When MgMnSiO4 in Pnma is calculated with r²SCAN+U, the mean phonon frequency (Mg) is 325 cm-1, the mean phonon frequency (Mn) is 190 cm-1, the mean phonon frequency (Si) is 587 cm-1 and the mean phonon frequency (O) is 488 cm-1.
When PbMgO<sub>3</sub> in R3c is calculated with r2SCAN meta-GGA, the mean phonon frequency (Pb) is 134 cm-1, the mean phonon frequency (Mg) is 322 cm-1 and the mean phonon frequency (O) is 413 cm-1.
When K<sub>3</sub>EuV<sub>2</sub>O<sub>8</sub> in P2<sub>1</sub>/m is calculated with r2SCAN meta-GGA, the mean phonon frequency (K) is 124 cm-1, the mean phonon frequency (Eu) is 124 cm-1, the mean phonon frequency (V) is 425 cm-1 and the mean phonon frequency (O) is 396 cm-1.
When CuFe5O8 in F-43m is calculated with r²SCAN+U, the mean phonon frequency is 342 cm-1, the Debye temperature of the mean phonon frequency is 656 K, the widest phonon gap is 0 cm-1, the zero point energy is 63.6 meV/atom and the isochoric specific heat at 298 K is 0.581 J/(g K).
We ran r2SCAN meta-GGA on AgMgRhF6 in P-31c and found that its mean phonon frequency (Ag) is 87 cm-1, its mean phonon frequency (Mg) is 333 cm-1, its mean phonon frequency (Rh) is 251 cm-1 and its mean phonon frequency (F) is 314 cm-1.
We ran r²SCAN+rVV10 on Zn(H2PO2)2 in Pmma and found that its mean phonon frequency (Zn) is 171 cm-1, its mean phonon frequency (H) is 1382 cm-1, its mean phonon frequency (P) is 494 cm-1 and its mean phonon frequency (O) is 469 cm-1.
When LiVO<sub>2</sub> in C2/m is calculated with r²SCAN+U, the mean phonon frequency (Li) is 333 cm-1, the mean phonon frequency (V) is 292 cm-1 and the mean phonon frequency (O) is 436 cm-1.
When Rh2O3(II)-type indium oxide is calculated with r2SCAN meta-GGA, the mean phonon frequency (In) is 172 cm-1 and the mean phonon frequency (O) is 426 cm-1.
When Na<sub>3</sub>RuH<sub>7</sub> in P4<sub>2</sub>/mnm is calculated with r2SCAN meta-GGA, the mean phonon frequency (Na) is 152 cm-1, the mean phonon frequency (Ru) is 176 cm-1 and the mean phonon frequency (H) is 1068 cm-1.
When scheelite strontium tungstate in I4<sub>1</sub>/a is calculated with r2SCAN meta-GGA, the mean phonon frequency (Sr) is 138 cm-1, the mean phonon frequency (W) is 193 cm-1 and the mean phonon frequency (O) is 454 cm-1.
When W<sub>2</sub>Co<sub>21</sub>B<sub>6</sub> in Fm-3m is calculated with r2SCAN meta-GGA, the mean phonon frequency (W) is 133 cm-1, the mean phonon frequency (Co) is 234 cm-1 and the mean phonon frequency (B) is 533 cm-1.
We ran r2SCAN meta-GGA on HfPdAs in P-62m and found that its mean phonon frequency (Hf) is 97 cm-1, its mean phonon frequency (Pd) is 117 cm-1 and its mean phonon frequency (As) is 183 cm-1.
When AgCo2F6 in P-1 is calculated with r²SCAN+U, the mean phonon frequency (Ag) is 132 cm-1, the mean phonon frequency (Co) is 221 cm-1 and the mean phonon frequency (F) is 264 cm-1.
When manganese tetraphosphide (MnP<sub>4</sub>) in Cc is calculated with r2SCAN meta-GGA, the mean phonon frequency (Mn) is 308 cm-1 and the mean phonon frequency (P) is 352 cm-1.
We ran r2SCAN meta-GGA on ZnBeSe<sub>2</sub> in Cm and found that its mean phonon frequency (Zn) is 154 cm-1, its mean phonon frequency (Be) is 448 cm-1 and its mean phonon frequency (Se) is 166 cm-1.
When CuAu-ordered InGaSb<sub>2</sub> is calculated with r²SCAN+rVV10, the mean phonon frequency (In) is 119 cm-1, the mean phonon frequency (Ga) is 155 cm-1 and the mean phonon frequency (Sb) is 125 cm-1.
We ran r2SCAN meta-GGA on alpha-Y2Si2O7 in P-1 and found that its mean phonon frequency (Y) is 181 cm-1, its mean phonon frequency (Si) is 589 cm-1 and its mean phonon frequency (O) is 493 cm-1.
We ran r2SCAN meta-GGA on AcTiAsO<sub>2</sub> in Cmcm and found that its mean phonon frequency (Ac) is 105 cm-1, its mean phonon frequency (Ti) is 209 cm-1, its mean phonon frequency (As) is 160 cm-1 and its mean phonon frequency (O) is 375 cm-1.
We ran r2SCAN meta-GGA on M′-samarium tantalate and found that its mean phonon frequency (Sm) is 146 cm-1, its mean phonon frequency (Ta) is 186 cm-1 and its mean phonon frequency (O) is 453 cm-1.
We ran r2SCAN meta-GGA on Ag2NdGe2 in I4/mmm and found that its mean phonon frequency (Nd) is 92 cm-1, its mean phonon frequency (Ag) is 100 cm-1 and its mean phonon frequency (Ge) is 160 cm-1.
When beta-Ta<sub>3</sub>Ge is calculated with r2SCAN meta-GGA, the mean phonon frequency (Ta) is 132 cm-1 and the mean phonon frequency (Ge) is 232 cm-1.
We ran r2SCAN meta-GGA on potassium tetracyanocuprate(I) (K<sub>3</sub>Cu(CN)<sub>4</sub>) in R3c and found that its mean phonon frequency (K) is 108 cm-1, its mean phonon frequency (Cu) is 166 cm-1, its mean phonon frequency (C) is 637 cm-1 and its mean phonon frequency (N) is 484 cm-1.
We ran r²SCAN+U on Ti<sub>2</sub>V<sub>4</sub>O<sub>9</sub> in P-3c1 and found that its mean phonon frequency (Ti) is 299 cm-1, its mean phonon frequency (V) is 283 cm-1 and its mean phonon frequency (O) is 443 cm-1.
When Sc<sub>6</sub>WO<sub>12</sub> in R-3 is calculated with r2SCAN meta-GGA, the mean phonon frequency (Sc) is 275 cm-1, the mean phonon frequency (W) is 185 cm-1 and the mean phonon frequency (O) is 444 cm-1.